Simulation summary

We ran HSE06+D3(BJ)//r2SCAN+rVV10 on a cluster of 6 Ti atoms on a WS2 monolayer (most stable configuration found, no reaction with the surface) (remark: the same calculation in r2SCAN+rVV10 missed its lab check; the intact adatom is only metastable; rests on an intact structure that is metastable against reacting with the surface; the program warned about an electronic state) and found that its per-atom dissociation energy of the supported cluster into isolated adatoms is 1.29 eV.
When CH3* + SiH* formation from SiHCH3* on the (210) plane of HfSi with a terminating Si layer (unit cell edges b < c < a) is calculated with rev-vdW-DF2 (remark: this method missed its lab check), the activation energy from the adsorbed reactant is 1.09 eV.
We ran r2SCAN+rVV10 on a parallel-plate capacitor of wurtzite-type Ga0.67Sc0.33N(0001) with both Ta(110) plates grounded (8 cation planes thick, ordered alloy with zigzag chains of the rarer cation, bcc Ta strained to fit the film, single domain, at the interface that the polarization points away from) (remark: not checked against measurements; the electrode is strained by up to 6.4%; an interface reacted) and found that its areal density of contacts between nitrogen in the film and tantalum in the electrode is 34.1 per nm², its smallest interatomic separation between film-side N and electrode-side Ta is 2.00 Å, its interatomic distance averaged over N(film)···Ta(electrode) contacts is 2.17 Å, its areal density of contacts between gallium in the film and tantalum in the electrode is 22.3 per nm², its smallest interatomic separation between film-side Ga and electrode-side Ta is 2.65 Å and its interatomic distance averaged over Ga(film)···Ta(electrode) contacts is 2.93 Å.
We ran rev-vdW-DF2//r2SCAN+rVV10 on the reaction HCl(g) → HCl(surface, split or whole) on AlN(0001), with NH2 on three in four of the top Al atoms and NH3 on the rest, after adsorbing 2.0 HCl per nm² (1.00 nm² cell) (remark: not checked against measurements; a rebuilt layer, which a real surface needn't reach; the polar slab has an unscreened field) and found that its mean ΔE_rxn from zero up to this coverage is -1.47 eV and its mean ΔE_rxn from 1.0 nm⁻² up to this coverage is -1.57 eV.
When As on Si's site in β-Si3N4 (space group P63/m) (charge -3, As relaxed off the site, like an interstitial beside a vacancy, no free-carrier scattering, 1e20 defects/cm³) is calculated with r2SCAN + T-matrix and Boltzmann transport (remark: this method missed its lab check on dopants that give free carriers; this method makes the pure crystal's conductivity far too high), the average phonon-defect scattering rate at 2 THz due to the mass difference only is 0.41 ns⁻¹, the average phonon-defect scattering rate at 3 THz due to the mass difference only is 3.3 ns⁻¹, the average phonon-defect scattering rate at 4 THz due to the mass difference only is 10 ns⁻¹, the average phonon-defect scattering rate at 6 THz due to the mass difference only is 95 ns⁻¹, the average phonon-defect scattering rate at 8 THz due to the mass difference only is 79 ns⁻¹ and the average phonon-defect scattering rate at 12 THz due to the mass difference only is 52 ns⁻¹.
We ran binary-encounter-Bethe (BEB) theory on G0W0 levels//ωB97X-D3(BJ) on gaseous Sn(GeH3)Cl3 (name: trichloro(germyl)tin) (remark: not checked against measurements) and found that its Maxwellian-averaged ionization rate coefficient at an electron temperature of 2 eV is 3.7e-16 m³/s, its Maxwellian-averaged ionization rate coefficient at an electron temperature of 3 eV is 3.6e-15 m³/s, its Maxwellian-averaged ionization rate coefficient at an electron temperature of 5 eV is 2.6e-14 m³/s and its Maxwellian-averaged ionization rate coefficient at an electron temperature of 10 eV is 1.4e-13 m³/s.
We ran r2SCAN-D4//ωB97X-D3(BJ) on the gas-phase ion-pair formation e⁻ + MoCl4(thf)2 → MoCl3(thf)2⁺ + Cl⁻ + e⁻ (thf: tetrahydrofuran) (remark: not checked against measurements) and found that its 0 K thermochemical limit for the reaction is 5.63 eV.
We ran r²SCAN on a Zn atom (neighbours O at 1.93, 1.96 and 2.01 Å; H at 1.75 Å; nearest metal Zn at 2.85 Å; 1.75 Å from the defect) at an O vacancy holding one H (charge +1; as H on metal; the missing O was bonded to 2 In and 2 Zn; nearest metals Zn at 2.0 Å, Zn at 2.0 Å, In at 2.2 Å, In at 2.9 Å and Zn at 3.2 Å) in a-In-Zn-O (cation ratio In:Zn = 1:5) (remark: not checked against measurements; a learned potential made the glass; without the cell's charged background, about 0.2 eV higher per unit of positive charge; with the core hole its sign may differ) and found that its initial-state contribution to the Zn 1s binding energy shift from the average over Zn atoms in the defect-free film is 0.56 eV and its initial-state Zn 1s core-level binding energy shift relative to the same atom in the defect-free structure is 0.72 eV.
We ran RPBE on rescaled r2SCAN geometries on cleavage through a sheet of Si on Ir sites in the (111) plane of Ir (iridium) (space group Fm-3m) (3.91 Si atoms/nm² (1 per 4 primitive surface cells), charge-neutral supercell, cleaved between atomic layers 2.22 Å apart) (remark: not checked against measurements) and found that its change in rigid work of separation per Si atom relative to the pure crystal is -0.44 eV, its rigid-block cohesive strength estimated at the separation of maximum traction in r2SCAN is 34.3 GPa and its relative shift of the maximum traction from the pure-crystal value, estimated at the opening of maximum traction in r2SCAN is -8.0 %.
We ran ωB97M-V/SMD//B3LYP-D4 with no outer waters on the aqueous conversion of [Mg(C2H5O7P2)(H2O)4]⁻ (octahedral, singlet, ligand bound by 2 phosphoryl O, protonated at alcohol O and phosphoryl O) to [Mg(C2H5O7P2)(H2O)4]⁻ (octahedral, singlet, ligand bound by 1 alcohol OH and 1 phosphoryl O, protonated at coordinated alcohol O and phosphoryl O) (ligand, in any protonation state: 1-hydroxyethane-1,1-diphosphonate) (remark: not checked against measurements) and found that its ΔG°(25 °C) is 10.6 kJ mol⁻¹.
When an O atom (in C4H10AlO4; bonded to 2 O) of the adsorbed product of the step O-AlMe(OiPr)* + O3 → O-AlMe(OCMe2-OOOH)* (earlier: AlMe2(OiPr) monomer binds at O-H and loses Me as CH4) on hydroxylated α-Al2O3(0001) surface with 15.3 bridging OH groups per nm² (coverage = 0.73/nm2) is calculated with r2SCAN on r2SCAN+rVV10 geometries (remark: the product may have lower forms; less sure, as electrons probably drifted into a level that the hole pulls down), the Bader charge of O with the core hole (hole charge included) is 0.02 e and the screening electrons gained by the adsorbate with the core hole (Bader count, which overstates charge transfer) is 0.15.
When the protonolysis reaction HfCl4 + (CH3)3CNH2 → Hf((CH3)3CNH)Cl3 + HCl in the gas phase is calculated with transition-state theory with Eckart tunneling on PBE0-D3(BJ)//ωB97X-D3(BJ) (remark: the same calculation in ωB97M-V missed its lab check on rates), the log10 of the bimolecular rate constant in cm³/(molecule·s) at 100 °C (high-pressure limit) is -21.8, the log10 of the bimolecular rate constant in cm³/(molecule·s) at 200 °C (high-pressure limit) is -20.3, the log10 of the bimolecular rate constant in cm³/(molecule·s) at 300 °C (high-pressure limit) is -19.3 and the log10 of the bimolecular rate constant in cm³/(molecule·s) at 400 °C (high-pressure limit) is -18.6.
When an O vacancy near the Al2O3/cation-terminated In0.5Ga0.5As(001) interface (1.0 Å into the amorphous Al2O3 from interface 1, the upper cation-terminated (001) face of In0.5Ga0.5As against Al2O3, total charge 0, reaction: the O vacancy + H2 → 2 H on its cations) is calculated with HISS (remark: one path at one site in one model; not checked against measurements), the barrier for the forward reaction is 0.43 eV, the activation energy for the reverse reaction, E_a,r is 1.94 eV and the total-energy change from initial to final state is -1.51 eV.
When a Hf atom (bonded to 5 O at 2.02 to 2.31 Å and 1 Ga at 3.13 Å; 2.0 Å from the defect's centre; 0.3 Å into the amorphous HfO2 from the interface) at an O vacancy (charge 0; 0.6 Å into the amorphous InGaZn4O7 from the interface) in a stack of amorphous HfO2 on an amorphous InGaZn4O7 substrate is calculated with HSE06 ΔSCF (remark: atoms' shifts narrowly missed their lab check; one small model of the interface; the frozen core made Hf's shifts 21% too large in test molecules), the Hf 4f BE shift vs. the same atom without the defect is -0.09 eV.
When the (Y_{Hf}–H_{i}) defect complex in o-hafnia (space group Pca2_1) (q = 0, point group C1) is calculated with RPBE at r2SCAN's lattice, the H–O bond length at the defect is 0.979 Å and the H...O separation between the hydrogen of the defect and the closest acceptor it points towards is 1.936 Å.
We ran r2SCAN+rVV10 on the reaction O-Hf(OiPr)3* → O-HfH(OiPr)2* + Me2C=O (β-hydride elimination; following O-H* + Hf(OiPr)4 → O-Hf(OiPr)3* + iPrOH; the grafted Hf is bonded to one O and one OH of the surface) on α-cristobalite SiO2(101) surface with 4.9 single silanol groups/nm² (cell area 1.63 nm²) (remark: so low a frequency is only rough) and found that its lower bound on the magnitude of the unstable-mode frequency at the transition state is 64 cm-1.
We ran HISS on the (Ti_{Ga}–V_{O}) defect complex in beta-gallium(III) oxide (space group C2/m) (Ga site: 6-fold O coordination, mean distance 2.00 Å, O site: 4-fold Ga coordination, mean distance 2.01 Å, net moment 1 μB (q = +2) and 0 μB (q = +1), metastable geometry for q = +1) (remark: one charge is never the lowest (negative U); it has rearranged away from the named sites; the pair isn't bound at some charges; one vibration describes it poorly; from an extrapolated curve; such values missed their lab check) and found that its dimensionless Huang–Rhys coupling constant S for the defect relaxing in charge state +1 from its charge +2 geometry is 120.
When the etch step *ZnF + *O + HF(g) + H2O(g) → *ZnF-F + *O-H + H2O(g), where F is shared with Zn and Zn (HF splitting its H-F bond over ZnF and O, with H2O as the proton's relay) on wurtzite ZnO(10-10), fluorinated, F coverage 11.9 nm⁻² (initial Zn coordination: O at 1.88, O at 1.93, O at 1.99, F at 2.05 Å, lateral cell area 1.34 nm²) is calculated with r2SCAN+rVV10 (remark: not checked against measurements; the surface is metastable, as it has a lower form), the E(slab with both reactants co-adsorbed) − E(slab) − ΣE(isolated molecules) is -1.66 eV, the energy of reaction for infinitely separated reactants and products is -1.11 eV, the reaction energy before product desorption (relative to isolated reactants) is -2.13 eV and the E_des of the gaseous product is 1.02 eV.
When the (In_{Sn}–In_{Sn}) defect complex in rutile tin dioxide (charge -1, spin 1/2, about Cs symmetry, nucleus: Sn with 6 O at 2.05 to 2.08 Å, 4.76 Å from the atom with the most spin, mean of 2 alike) is calculated with HSE (remark: the isotropic part lacks core polarization), the principal ¹¹⁹Sn hyperfine coupling constant of smallest magnitude is 13.5 MHz, the principal ¹¹⁹Sn hyperfine coupling constant of intermediate magnitude is 16.4 MHz and the largest-magnitude principal value of the ¹¹⁹Sn hyperfine tensor is 16.4 MHz.
When the (Cl_{C}–N_{i}) defect complex in 4H-silicon carbide (4H polytype, charge -1, spin 1/2, on the hexagonal site of C, about Cs symmetry, nucleus: N with 3 Si at 1.77 to 1.85 Å, part of the defect, 4.09 Å from the atom with the most spin) is calculated with PBEsol on HSE06 geometries, the a_iso(¹⁴N) is 1.27 MHz, the ¹⁴N dipolar HFCC A_dip (A∥ = A_iso + 2A_dip) is 0.42 MHz, the e²Qq/h (¹⁴N) is -1.85 MHz and the Voronoi atomic spin population ρ is 0.007 electrons.
When one impact of a neutral 50 eV Ar atom on bare Si(100), with buckled dimers (p(2×2)) (incident at 30° from the normal, on a line that passes 0.69 Å from Si at the top and 1.27 Å from Si 1.4 Å below the top, slab at 0 K, at the moment of the greatest force on the projectile) is calculated with r2SCAN molecular dynamics (remark: one trajectory, not a mean), the force acting on the projectile is 60.3 eV/Å, the internuclear distance between the projectile and the closest Si atom is 1.41 Å, the projectile depth coordinate measured from the host's highest atom (positive into the solid) is -0.58 Å and the kinetic energy carried by the projectile is 25.79 eV.
We ran r2SCAN+rVV10 on the etch step *MgCl + HCl(g) → *MgCl-Cl + H (on 1 O) (HCl splitting its H-Cl bond; once the site has reacted with 1 HCl) on bare (100)-oriented MgO substrate (cell area 1.41 nm²) and found that its ΔZPE_ads (before reaction) is 0.02 eV.
We ran r2SCAN with semicore states on an O atom (bonded to 3 In and 1 Ga at 1.97 to 2.40 Å) in a-In-Ga-O (cation ratio In:Ga = 1:1) (melt-quench model no. 8, without defects) (remark: such values missed their lab check; a learned potential made the glass) and found that its ¹⁷O quadrupolar coupling constant C_Q is 4.32 MHz.
We ran ωB97X-D3(BJ) on the transition state of the gas-phase ligand exchange Hf(N(CH3)2)4 + SiH(CH3)3 → HfH(N(CH3)2)3 + Si(CH3)3(N(CH3)2) (singlet path) and found that its r(Si–N) for the bond being formed is 2.04 Å and its Mayer bond order of the developing silicon–nitrogen bond is 0.59.